DFT results

[DFT (r2SCAN)] distorted antiperovskite Ca3AsN: ρ = 3.26 g/cc, signed distance to the hull of all other phases (positive above) = -132 meV atom⁻¹, cohesive energy (E_coh) = 4.08 eV per atom
[DFT (r2SCAN)] melilite-type Ba2ZnGe2O7: ρ = 5.09 g/cc, signed distance to the hull of all other phases (positive above) = -22 meV atom⁻¹, cohesive energy (E_coh) = 5.15 eV per atom
[DFT (r2SCAN)] tetragonal Cd1 Ge1 In2 N4 in I-42m: ρ = 6.83 g/cc, signed distance to the hull of all other phases (positive above) = 13 meV atom⁻¹, cohesive energy (E_coh) = 3.70 eV per atom
[DFT (r2SCAN)] Heusler Co2FeGe in Fm-3m: ρ = 8.83 g/cc, signed distance to the hull of all other phases (positive above) = -23 meV atom⁻¹, cohesive energy (E_coh) = 4.69 eV per atom, total density of states (TDOS) at EF = 0.15 per eV per atom